DFT results

crystal  space group  system  functional  remark  result
reaction PH$_2$(NH$_2$)(g) + e⁻ → PH(NH$_2$)⁻(g) + H(g)  -  -  B2GP-PLYP-D3(BJ)//ωB97X-D3(BJ)  not checked against measurements  reaction threshold energy from thermochemistry at 0 K 2.63 eV
a-InGaZnO$_4$ (cooling rate 270 K/ps)  -  In atom (bonded to 5 O; 2.87 Å from the defect) at an O vacancy (charge +2; the missing O was bonded to 1 In, 1 Ga and 1 Zn; nearest metals Ga at 1.7 Å, Zn at 2.4 Å, In at 2.9 Å, Zn at 3.1 Å and In at 3.6 Å)  r2SCAN meta-GGA  such values missed their lab check, which had only other elements; a learned potential made the glass; the structure isn't a minimum in HSE06  C_Q(¹¹⁵In) 305 MHz; electric field gradient asymmetry parameter 0.48
cubic Y$_2$O$_3$  Ia$\bar{3}$  point defect Sb$_\text{Y}$, on the 8a site with 6 O neighbours at a mean 2.28 Å  r2SCAN with HSE06 band edges  -  highest stable charge state 2 e; lowest stable charge state -2 e
gaseous GaH(NMe2)2  -  name: bis(dimethylamido)hydridogallium  ωB97M-V//ωB97X-D3(BJ)  -  ionization energy without geometry relaxation 7.78 eV
gaseous Al(NCO)  -  name: (isocyanato)aluminium  r2SCAN-D4//ωB97X-D3(BJ)  not checked against measurements; more diffuse functions might bind the anion more  EA_ad 0.41 eV; negative-ion vertical detachment energy 0.50 eV
SiClBr$_2$⁻ + I dissociation channel of isolated SiClBr$_2$I⁻  -  -  ωB97M-V//ωB97X-D3(BJ)  not checked against measurements  fragmentation energy at 0 K 1.22 eV
amorphous In-Ga-Zn oxide (In:Ga:Zn = 2:1:1)  -  Zn atom (neighbours O at 1.94, 1.95, 2.05 and 2.27 Å; H at 1.67 Å; nearest metal In at 2.99 Å; 1.67 Å from the defect) at an O vacancy holding two H (charge +1; as two H on metals; the missing O was bonded to 1 In, 1 Ga and 2 Zn; nearest metals In at 1.8 Å, Zn at 2.2 Å, Zn at 2.2 Å, Ga at 2.3 Å and Zn at 3.5 Å)  HSE06 on r2SCAN geometries  a learned potential made the glass; the structure isn't a minimum in HSE06; this form is never the stable one in HSE06  atomic s spin population ρ$_s$ in the PAW sphere -0.013 electrons; p spin population ρ$_p$ inside the atom's PAW sphere 0.015 electrons; l = 2 spin population in the atom's PAW augmentation sphere 0.065 electrons
gaseous ZnEt(OiPr)⁺  -  doublet, cation of: ethyl(isopropoxo)zinc  ωB97X-D3(BJ)  -  Zn–C distance (center to ligand) 1.930 Å; d(Zn–O) 1.942 Å; angle subtended at Zn by C and O 180 degrees
gas-phase dissociative electron attachment e⁻ + SnH2(NMe3) → SnH2⁻ + NMe3  -  -  B2GP-PLYP-D3(BJ)//ωB97X-D3(BJ)  not checked against measurements  reaction threshold energy from thermochemistry at 0 K -0.01 eV
Si-Si oxidation in the Si(OH)$_3$-SiH$_3$ silicon cluster model by H$_2$O$_2$(aq)  -  2 further explicit waters, etchant at 1 mol/L, multistep oxidation  r2SCAN-D4/SMD//B3LYP-D4  this method missed its lab check  effective activation Gibbs energy at 25 °C (maximum rise above the lowest preceding minimum, reactants included) 62.4 kJ/mol; log₁₀(k$_{TST}$/s⁻¹) per bond (25 °C, [etchant] = 1 M) 1.9
m-ZrO$_2$  -  point defect Cu$_\text{Zr}$, charge +1, spin 1, about C1 symmetry, nucleus: O with 3 Zr at 2.08 to 2.19 Å and 1 O at 2.30 Å, 4.96 Å from the atom with the most spin  DD-PBE0 on HSE06 geometries  a lower, rearranged state exists  isotropic ¹⁷O hyperfine constant A$_{iso}$ -21.8 MHz; anisotropic ¹⁷O hyperfine coupling constant b (A∥ = a + 2b) -20.0 MHz; ¹⁷O nuclear quadrupole coupling e²Qq/h -3.39 MHz; ∫(ρ↑ − ρ↓) dV over the atom's Voronoi cell 0.241 electrons
bare TiN (100) substrate  -  surface Ti atom (bonded to 5 N and H; 0.1 Å below the adsorbate-free surface's top heavy atom) beside intact adsorbed SiHMe3, coverage 0.86 per nm²  r2SCAN ΔSCF on r2SCAN+rVV10 geometries  its lab check passed, but had no case like this; its calibration, in a metal, may not carry over  Ti 2p3/2 BE (vs. E$_F$, one-point calibration to experiment) 454.78 eV
gaseous Ta(NMe2)3  -  name: tris(dimethylamido)tantalum  ωB97M-V//ωB97X-D3(BJ)  the ion is at best metastable  Ta(5d) character of the attached electron's orbital at the anion's equilibrium geometry 43 %; Ta(6s) character of the attached electron's orbital at the anion's equilibrium geometry 37 %; fraction of the relaxed anion's excess-electron orbital outside the occupied free-atom shells 12 %; root-mean-square orbital radius r$_{rms}$ of the excess electron (relaxed anion) 2.5 Å
alpha-Al$_2$O$_3$  R$\bar{3}$c  point defect Ta$_\text{i}$  G0W0 from r2SCAN + r2SCAN relaxation energies  a lower state may be missing; spin-orbit coupling matters here, and is left out; less sure for a partly filled d or f shell; a charge may not be stable; the host's gap may be too narrow; not converged with the cell's size; not checked against measurements  ε(2-/3-) − E$_v$ 8.83 eV
bulk NiF2  P42/mnm  etch reaction NiF2(s) + CH4(g) → NiF(CH3)(g) + HF(g)  ωB97M-V//r2SCAN+rVV10  only r2SCAN+rVV10 has a lab check's verdict  overall reaction energy, normalized per atom removed 4.73 eV
the aqueous cleavage of the Si-O bond of Si(OH)2F-OSiH3 (a cluster model of SiO2) by water (helped by HF)  -  3 further explicit waters, etchant at 1 mol/L, associative path  ωB97M-V/C-PCM//B3LYP-D4  this method missed its lab check; in ωB97M-V/SMD it lies below a neighboring minimum, so is no barrier from that side  ΔG of TS2 vs. separated reactants (H transfer, 25 °C) 62.5 kJ/mol
freestanding HfO$_2$ membrane with (011) faces and 8 cation layers, derived from the polar oIII polymorph (Pca2_1)  -  polar axis c, with 1 × (O replaced by 2 Cl) on each face per 37 Å² cell  r2SCAN+rVV10  not checked against measurements; it may have no barrier to the lower form; only metastable  out-of-plane distance between metal-ion layers 7 and 8, numbered from the positively poled face 1.484 Å
Cl-covered pseudomorphic Si$_{0.5}$Ge$_{0.5}$(001)-2×1 with the in-plane lattice of Si, film strain −2.0%  -  reaction H(g) + Cl* → HCl(g) (abstraction by a radical) at a surface Si atom, 2.36 nm² cell  HSE06-D3(BJ)//r2SCAN+rVV10  r2SCAN+rVV10 missed its lab check on barriers; one random arrangement of the alloy  forward reaction barrier from the adsorbed state 0.35 eV; energy of the transition state above the separated reactants 0.34 eV; E$_b$,rev referenced to the adsorbed products 0.96 eV; overall kinetic barrier for reaction and desorption (largest cumulative climb between any state and a later one) 0.35 eV
NiSi2  Fm-3m  free-standing 0.62 nm thick (111) film, 6 atomic layers, both faces Si-terminated and cut 0.78 Å above the next Ni layer, with 8 H atoms/nm² adsorbed in an ordered layer on the top face  PBEsol on rescaled r2SCAN geometries  -  Fermi-level DOS normalized per conductor atom 0.727 states/(eV atom)
4H-SiC  P63mc  F on C's site, on the quasi-cubic site of C, net spin 0 μB at charge +1 and 1 μB at charge 0  DD-r2SCAN  such values missed their lab check  ΔE$_{rel}$ at q = +1, initial geometry q = 0 0.87 eV; S$_{HR}$ in charge state +1, from the geometry of charge state 0 15; effective harmonic phonon energy of the q = +1 potential energy curve in the +1/0 configuration coordinate diagram 53 meV; effective harmonic phonon energy of the q = 0 potential energy curve in the +1/0 configuration coordinate diagram 38 meV; 0 K emission peak width (FWHM) for capture of a VBM hole by the 0 charge state 0.45 eV
aqueous cleavage of the Si-N bond of Si(NHSiH3)3-NH2 (a cluster model of silicon nitride) by water (helped by NH4⁺)  -  3 further explicit waters, etchant at 1 mol/L, associative path  r2SCAN-D4/SMD//B3LYP-D4  this method missed its lab check; the vibrations don't confirm a saddle; ωB97M-V's Si-N barriers are far below those from measured etch rates  effective activation Gibbs energy at 25 °C (maximum rise above the lowest preceding minimum, reactants included) 54.7 kJ/mol; log₁₀(k$_{TST}$/s⁻¹) per bond (25 °C, [etchant] = 1 M) 3.2
reaction Ir(CH2CHCHCH2)Cp(g) + 5/4 NH3(g) → Ir(s) + 3/4 CpH(g) + CH2CHCHCH2(g) + 5/4 HCN(g) + 3/2 H2(g)  -  -  ωB97M(2) with measured sublimation enthalpies  the same calculation in ωB97M-V missed its lab check  reaction enthalpy ΔH at T = 298 K 2.58 eV
bimolecular gas-phase abstraction step SiH$_3$ + TiCl$_4$ → SiH$_3$Cl + TiCl$_3$  -  -  r2SCAN-D4//ωB97X-D3(BJ)  the same calculation in ωB97M-V missed its lab check on transition metals' reaction enthalpies  Δ$_r$H(298 K) -43.6 kJ/mol
clean (110) surface of molybdenum  -  reaction C2H5S* + H2 → C2H6S + H* at a full inhibitor layer of diethyl sulfide (bound by Et2S → C2H5S* + C2H5*; 2.6 per nm²), 1.54 nm² cell, gas at 10 Pa  transition-state theory on rev-vdW-DF2//r2SCAN+rVV10  r2SCAN+rVV10 missed its lab check on layers' densities and losses; the loss may only thin the layer; the reference surface relaxed to a lower form; the saddle may be that of another motion  lg(r$_{net}$ / s⁻¹) per site, competing pathways excluded, T = 150 °C -17.3; lg(r$_{net}$ / s⁻¹) per site, competing pathways excluded, T = 250 °C -10.9; lg(r$_{net}$ / s⁻¹) per site, competing pathways excluded, T = 350 °C -7.8; lg(r$_{net}$ / s⁻¹) per site, competing pathways excluded, T = 450 °C -5.8
rhombohedral MoS$_2$  -  point defect C$_\text{Mo}$  r2SCAN+rVV10  -  N$_{unpaired}$ (q = 0) 0.0; N$_{unpaired}$ (q = -1) 1; N$_{unpaired}$ (q = -2) 0.0; m$_{loc}$(C), q = -1, PAW-sphere projection 0.00 Bohr magnetons
clean Si(001)-(2×1) surface with rebonded SB step edges  -  reaction C2H4(g) → C2H4* (addition to dangling bonds; one C atom bonds to each site) at the two atoms of the upper terrace's last dimer (bare Si and bare Si), 4.73 nm² cell  r2SCAN+rVV10  the steps were kept buckled, though a level form with spins is lower in some methods  change in zero-point energy on adsorption, before reaction 0.06 eV; ZPE correction to the reaction energy, separated reactants → product 0.10 eV
dangling bond of N3≡Ga• type near the GaN(1$\bar{1}$00)/SiO$_2$ interface  -  0.7 Å into the GaN from interface 2, total charge 0, reaction: Ga• + H2 → Ga-H + H  LC-ωPBE  one path at one site in one model; a doubtful saddle; no saddle lies above both ends; not checked against measurements  E$_a$ (forward) 1.03 eV; reverse barrier 0.00 eV
amorphous indium gallium zinc oxide with an atomic ratio of In:Ga:Zn = 2:2:1  -  O atom (bonded to 4 In; 3.77 Å from the defect) at interstitial H (charge -1; as H on metal; nearest metals In at 1.9 Å, In at 2.0 Å, In at 2.2 Å, Zn at 2.9 Å and Ga at 3.2 Å)  LAK on r2SCAN geometries  such values missed their lab check; a learned potential made the glass; usually not the lowest form at this charge  ¹⁷O quadrupolar coupling constant C_Q -1.90 MHz
isolated neutral Se–Cd diatomic system  -  lowest electronic state found, positive if the Cd end is positive  scalar-relativistic r2SCAN  -  μ at 2.2 Å separation 5.24 D; μ at 2.4 Å separation 5.65 D
tetragonal (P42/nmc) ZrO2 with Ce on 6.25% of the cation sites  -  clamped to the polar phase's (111) plane at +2% biaxial strain, in its own lowest orientation, one quasi-random Zr30Ce2O64 cell  HSE06 on r2SCAN+rVV10 geometries  the same calculation in r2SCAN+rVV10 missed its lab check; the tetragonal cell is distorted, and is tetragonal only on average  energy difference from the polar Pca2_1 film, E − E$_{film}$(Pca2_1) 10.5 meV per formula unit
lanthanum and tantalum co-doped Hf$_{0.5}$Zr$_{0.5}$O$_2$, monoclinic P21/c polymorph, 3.12% and 3.12% of cation sites respectively  -  stress-free, one quasi-random Hf15Zr15LaTaO64 cell  r2SCAN meta-GGA  -  mean static dielectric constant at fixed strain 19.6; minimum principal static dielectric constant (clamped, constant strain) 16.1; intermediate principal clamped static permittivity ε^S 20.5; highest principal static k value at fixed strain 22.4
gas-phase reaction BMe(OH)2 → B(OH)2 + Me  -  -  a collision-limit estimate on CCSD(T)//PBE0-D3(BJ)  not checked against measurements  log₁₀ of the upper-bound high-pressure-limit rate coefficient in s⁻¹ at 200 °C -30.2; log₁₀ of the upper-bound high-pressure-limit rate coefficient in s⁻¹ at 300 °C -21.8; log₁₀ of the upper-bound high-pressure-limit rate coefficient in s⁻¹ at 400 °C -15.9